{"formula": "indium arsenide (InAs)", "case": "Cl atom occupying an As lattice site", "xc": "DFT-HSE06", "nearest-neighbour distance d_NN of Cl (neighbour: In), charge +2 [angstrom]": 2.81, "chlorine displacement from the lattice site in the +2 charge state [angstrom]": 0.10}
{"formula": "γ-InSe", "sg": "R3m", "case": "Cl on Se's site, on the 3a site with 3 In neighbours at a mean 2.65 Å", "xc": "DD-RSH-CAM", "nearest-neighbour distance d_NN of Cl (neighbour: In), charge -1 [angstrom]": 2.47, "chlorine displacement from the lattice site in the -1 charge state [angstrom]": 0.86}
{"formula": "zinc-blende InSb", "sg": "F-43m", "case": "interstitial Cl", "xc": "DFT-HSE06", "nearest-neighbour distance d_NN of Cl (neighbour: In), charge +1 [angstrom]": 2.51}